mBJ predicts that monoclinic BiRh$_{2}$AsS$_{2}$ (space group P2$_{1}$, No. 4) (remark: doubtful) has an effective mass of electrons of 0.92 m₀.